First-principles data

| Compound | Case | Method | Shortest distance from the molecule's O to an inhibitor's H [Å] | Height of the precursor's Ru above the undisturbed layer's top heavy atom [Å] | Net Bader charge of the adsorbed molecule [e] |
|---|---|---|---|---|---|
| clean W(110) surface | tricarbonyl(trimethylenemethane)ruthenium adsorbed on a full inhibitor layer of pyridine (bound by pyridine → C5H4N* + ½ H2; 4.7 per nm²), less one molecule per cell,, 1.48 nm² cell | r²SCAN+rVV10 | 2.60 | 2.3 | -0.04 |